Simulation summary

Within hybrid DFT (HSE06), Zn<sub>4</sub>AgIr<sub>2</sub> in Cmmm is found to have an electronic density of states near the Fermi level (within about 0.2 eV) of 0.238 states/eV per atom. Cu2AgAsTe4 in I-42m was studied in PBEsol+D3, where its electronic density of states near the Fermi level (within about 0.2 eV) equals 0.290 states/eV per atom. Ta3VC2 in Pm (on the lattice of Ta3NbC2) was studied in DFT (LDA), where its electronic density of states near the Fermi level (within about 0.2 eV) equals 0.363 states/eV per atom. Within DFT (LDA), L12 TaRh3 in Pm-3m is found to have an electronic density of states near the Fermi level (within about 0.2 eV) of 0.509 states/eV per atom and an average electron speed at the Fermi level of 5.526 10⁵ m/s. Within DFT (r2SCAN), NiPtIr<sub>2</sub> in I-4m2 is found to have an electronic density of states near the Fermi level (within about 0.2 eV) of 1.127 states/eV per atom and an average electron speed at the Fermi level of 3.512 10⁵ m/s. Sc<sub>3</sub>As<sub>2</sub> in R-3m was studied in hybrid DFT (HSE06), where its electronic density of states near the Fermi level (within about 0.2 eV) equals 0.601 states/eV per atom. PtPd<sub>2</sub>MnO<sub>6</sub> in Cmmm ((001) biaxial strain, ε = +1.5%) was studied in WC, where its electronic density of states near the Fermi level (within about 0.2 eV) equals 0.392 states/eV per atom, its degree of spin polarisation around E<sub>F</sub> equals -32.87 % and its maximum spin magnetic moment on a single atom equals 3.993 μB. VSnAsO<sub>6</sub> in P312 was studied in DFT (r2SCAN) (remark: not the ground state), where its electronic density of states near the Fermi level (within about 0.2 eV) equals 0.203 states/eV per atom, its degree of spin polarisation around E<sub>F</sub> equals 94.72 % and its maximum spin magnetic moment on a single atom equals 1.541 μB. SnAuLi in P6<sub>3</sub>/mmc was studied in OFR2, where its electronic density of states near the Fermi level (within about 0.2 eV) equals 0.241 states/eV per atom. Ca<sub>2</sub>Ge<sub>4</sub>AsP<sub>3</sub> in Pm was studied in r2SCAN+rVV10+SOC, where its electronic density of states near the Fermi level (within about 0.2 eV) equals 0.060 states/eV per atom. Within PBEsol+SOC, Ca2PtAuP2 in P-6m2 (+3% biaxial strain in the (001) plane) is found to have an electronic density of states near the Fermi level (within about 0.2 eV) of 0.283 states/eV per atom. Within DFT (r2SCAN), Nb<sub>4</sub>TiTaSi<sub>4</sub> in P4/m ((001) biaxial strain, ε = -0.5%) is found to have an electronic density of states near the Fermi level (within about 0.2 eV) of 0.496 states/eV per atom, a strain energy of 0.910 meV per atom and an average in-plane stress (σ<sub>xx</sub> + σ<sub>yy</sub>)/2 (tensile > 0) of -2.033 GPa.